DFT results

- amorphous In-Ga-Zn oxide (In:Ga:Zn = 3:1:2), O atom (neighbours Ga at 1.85 Å (which has 3 O), Ga at 1.93 Å (4 O), Zn at 2.02 Å (4 O), Zn at 2.49 Å (5 O); 2.69 Å from the defect) at an O vacancy holding one H (charge +1; as H on metal; the missing O was bonded to 1 In, 1 Ga and 2 Zn; nearest metals Ga at 1.7 Å, In at 2.2 Å, Zn at 2.9 Å, Zn at 3.0 Å and Zn at 3.0 Å): LAK ΔSCF on r2SCAN geometries (remark: not checked against measurements; a learned potential made the glass; includes a lasting rearrangement of the glass; without the cell's charged background, about 0.2 eV higher per unit of positive charge) ΔBE(O 1s) relative to the O mean in the defect-free film 0.45 eV
- alpha-quartz SiO2 (space group P3221), F_O–V_O, charge +1, atom: O with 2 Si at 1.60 to 1.65 Å, 2.4 Å from the defect: PBEsol ΔSCF on r2SCAN geometries (remark: such values missed their lab check) O 1s XPS chemical shift relative to the defect-free host 1.22 eV